Within r2SCAN, Al3CoTi4 (Cm, monoclinic) is found to have a calculated band gap of 0.0 eV.
Within MS-PBEl, a (100)-oriented surface of Pd7Pt3 (C2/m, monoclinic) (13.7 Å slab) is found to have a calculated band gap of 0.0 eV.
A (100)-oriented surface of BaCoSi (P4/nmm, tetragonal) (5.8 Å slab) was studied in r2SCAN+rVV10, where its calculated band gap equals 0.0 eV.
A (110)-oriented surface of FePt4 (I4/m, tetragonal) (4.3 Å slab) was studied in HSE06, where its calculated band gap equals 0.0 eV.
Within sX-LDA, a (11-20)-oriented surface of C3SiTiW (P3m1, trigonal) (9.5 Å slab) is found to have a calculated band gap of 0.0 eV.
Within PBEsol, the (11-20) surface of MgTlO6I (P312) (5.2 Å film) is found to have a calculated band gap of 1.2 eV.
Bi3Se3O (P63/m) was studied in HSE06, where its calculated band gap equals 0.0 eV.
Within GW (G0W0 from r2SCAN), an atomically thin sheet of BiGeScTe4 (R3m, rhombohedral) (layer count 1) is found to have a calculated band gap of 1.5 eV.
Within HSE06, NiPt2TiZr2 (P21/m, monoclinic) is found to have a calculated band gap of 0.0 eV.
Within PBEsol, a (100)-oriented surface of AsCr2 (P4/nmm, tetragonal) (7.0 Å slab) is found to have a calculated band gap of 0.0 eV.
Au2Sn2Sr (P21/m, monoclinic) was studied in HSE06, where its calculated band gap equals 0.0 eV.
A (010)-oriented surface of Pb3S2Te3Zn2 (Cm, monoclinic) (4.1 Å slab) was studied in r2SCAN+rVV10, where its calculated band gap equals 1.9 eV.